First-principles data

- standard-density a-SiO2 network prepared by the bond-switch technique, reaction Si-O + NH3 → Si-NH2 + H-O of one molecule with one Si-O bond, for one representative 1.61 Å Si–O bond, attacked Si coordinated by 4 O, leaving O by 2 Si, Si–O–Si angle 146°: r2SCAN on r2SCAN+rVV10 geometries (remark: barely checked against measurements; the glass is a bond-switching model; other bonds change too; probably about 0.2 eV too low, to judge by coupled cluster on molecules; includes the molecule's move from another atom, where it may react more easily) activation barrier (from the molecule's lowest state beside the bond) 1.94 eV
- otherwise clean Si(001)-2×1 under −3.0% in-plane strain, reaction H* + H* → H2(g) (recombinative desorption) at neighbouring atoms of two dimers in one row (Si-H and Si-H), in-plane supercell area 2.22 nm²: rev-vdW-DF2//r2SCAN+rVV10 (remark: r2SCAN+rVV10 missed its lab check on barriers; a state with two lone dangling bonds may have a lower, spin-polarized form) activation barrier 1.63 eV, reverse barrier (from the adsorbed products) 0.36 eV